Computed values

HSE06 on r2SCAN geometries predicts that an In atom (bonded to 6 O; 3.70 Å from the defect) at interstitial H (charge -1; as H on metal; nearest metals In at 1.8 Å, In at 2.1 Å, Zn at 2.9 Å, In at 3.4 Å and In at 3.5 Å) in reduced-density amorphous InGaZnO$_4$ (ρ = 5.53 g cm⁻³) (remark: such values missed their lab check, which had only other elements; a learned potential made the glass; usually not the lowest form at this charge) has a ¹¹⁵In quadrupole coupling C_Q (eQV_zz/h) of -206 MHz.
PBE0-D3(BJ)/SMD//B3LYP-D4 gives the aqueous cleavage of the Al-N bond of Al(OH)2(H2O)-NHAl(OH)2(H2O) (a cluster model of AlN) by HF2⁻ (3 further explicit waters, etchant at 1 mol/L, a path on which the metal first binds the new group) (remark: this method missed its lab check; includes the metal's uptake of water; the metal may hold too few waters; forms with a further bridge, which can be much lower, were left out) a relative Gibbs energy of the post-reaction complex (25 °C, separated reactants as zero) of -98.9 kJ/mol.
DFT (PBEsol) predicts that a 6-atom Pt cluster on bare θ-TaN(0001), ending in Ta (lowest form found, unreacted with the surface) (remark: the same calculation in r2SCAN+rVV10 missed its lab check; a larger cell may hold a lower, longer shape) has an E$_b$/n relative to isolated adatoms (positive = attractive) of -0.06 eV, a reaction energy for cluster(N) → cluster(N−1) + isolated adatom, all adsorbed of -0.33 eV, a formation energy per atom with respect to bulk metal of -1.26 eV, a fragmentation energy, N → 4 + 2 atoms, both fragments adsorbed of -0.21 eV and a fragmentation energy, N → 3 + 3 atoms, both fragments adsorbed of -0.25 eV.
RPBE ΔSCF on r2SCAN+rVV10 geometries predicts that an S atom (bonded to H and C, and to 2 Ru of the surface) of intact adsorbed HexSH on pristine Ru(0001) (surface coverage 0.99 nm⁻²) (remark: its lab check passed, but had no case like this; at best metastable, as a reacted form is lower) has a S 2p3/2 BE (vs. E$_F$, one-point calibration to experiment) of 163.97 eV.
r2SCAN + spin-orbit coupling + Boltzmann transport with a constant mean free path gives Rh4Pb5 (Fmmm) (r2SCAN structure, axes a < b < c) (remark: not checked against measurements) a three-axis-averaged transverse orbital Δρ/ρ(0) at Bℓ = 100 T nm (ℓ the mean free path) of 3.4 %, a three-axis-averaged transverse orbital Δρ/ρ(0) at Bℓ = 1000 T nm (ℓ the mean free path) of 74 %, an orbital LMR at B × MFP = 100 T nm (mean of three axes) of 1.5 % and an orbital LMR at B × MFP = 1000 T nm (mean of three axes) of 21 %.
DFT (PBEsol) gives Pca2₁ HfO$_2$ with 3.12% Ni on cation sites, compensated by vacancies on 1.56% of O sites (unstressed, one Hf$_{31}$NiO$_{63}$ special quasi-random structure, single-domain, long axis labelled 1, positive 3 along the polarization relative to the fluorite parent phase) (remark: not checked against measurements) a piezoelectric strain coefficient d$_{33}$ of -1.7 pm/V, a piezoelectric strain coefficient d$_{31}$ of -2.5 pm/V, a piezoelectric strain coefficient d$_{32}$ of -1.9 pm/V, a piezoelectric strain coefficient d$_{15}$ of -2.5 pm/V, a piezoelectric strain coefficient d$_{24}$ of 7.5 pm/V and a d33,f (clamped film, along c) of -3.13 pm/V.
PBE0-D3(BJ)//ωB97X-D3(BJ) gives the gas-phase ion-pair formation e⁻ + HfClBr → HfCl⁺ + Br⁻ + e⁻ (remark: not checked against measurements) an E$_{th}$ (thermochemical, 0 K) of 8.24 eV.
r2SCAN+rVV10 predicts that one Ga atom on free-standing pristine hexagonal bilayer SiO2 (at the transition state for passing through) has an out-of-plane distance from the center plane of the sheet of 1.29 angstrom, a net Bader charge of Ga of 0.10 e, a Hirshfeld spin moment of Ga of 0.62 μ_B, a N↑ − N↓ of 1 μ_B, a r$_{min}$(Ga–O) of 2.79 angstrom and a r$_{min}$(Ga–Si) of 3.10 angstrom.